DFT results

Formula, Symmetry, Case, Functional, Remark, Result
CuPd3Fe2, "P4/mmm, No. 123", at the lattice parameters of Fe2Pd3Au, WC, -, DOS within ~0.2 eV of E_F 0.735 states/eV per atom; spin polarization ratio near the Fermi energy -53.44 %; highest spin moment of any atom 3.091 μB
Ga2Al4Ca3, "P-62m, No. 189", -, r²SCAN, -, density 3.132 g/cm^3; mean nearest-neighbour distance 2.848 Å; lattice parameter a 7.059 Å; length of lattice vector c 4.516 Å; average distance from the Ga site to its 9 nearest neighbors 2.963 Å
SbNO, P32, -, r²SCAN, doubtful: two programs disagree under PBEsol, directionally averaged lattice thermal conductivity κ_L at 300 K 3.353 W/m·K; phonon thermal conductivity perpendicular to the c-axis at 300 K 2.704 W/m·K; lattice thermal conductivity κ_L along c at 300 K 4.651 W/m·K; directionally averaged lattice thermal conductivity at 300 K without isotope scattering 3.358 W/m·K
2H delafossite AlCuO2, -, (11-20)-plane biaxial strain: -1.2%, GGA-PBEsol, -, "E(ε) − E(0) 4.440 meV atom⁻¹; average in-plane normal stress (+ tensile, − compressive) -6.097 GPa"
Ru2Al3, "P-3m1, No. 164", -, GGA-PBEsol, without LO-TO splitting, top zone-centre optical mode 372 1/cm
ordered Sn0.75Ge0.25O2, "P-4m2, No. 115", (110)-plane biaxial strain: +1%, r2SCAN+D3(BJ)-ATM, -, theoretical band-gap energy 1.66 eV
ordered In0.2Al0.8N, "I-4m2, No. 119", -, GGA-PBEsol, without LO-TO splitting, top zone-centre optical mode 800 1/cm
OsHBr6, "C2/m, No. 12", pressurized to 2 GPa, r2SCAN+D3(BJ), -, V/N 24.2 Å3/atom
AlCuPdRh, "F-43m, No. 216", -, HSE, -, DOS within ~0.2 eV of E_F 0.163 states/eV per atom; mean Fermi speed 10.05 10⁵ m/s
GaKSi, "P63/mmc, No. 194", -, PET-MAD-S 1.6 (machine-learned potential), -, second-order elastic constant C44 17.61 GPa; isotropic Poisson ratio (VRH) 0.188; v_L (polycrystal) 5.105 km/s; transverse elastic wave velocity in the polycrystal 3.164 km/s; θ_D^el 348.2 K
AlIn3SbN3, "Pmm2, No. 25", -, MS2, doubtful, DOS within ~0.2 eV of E_F 0.124 states/eV per atom
full-Heusler Fe2TiGe, "Fm-3m, No. 225", -, r²SCAN, -, E_f -0.29 eV per atom